Calculations on Sr2P2O2Se3 (C2/m) with HSE06 hybrid DFT yield a formation energy per atom of -1.51 eV/atom.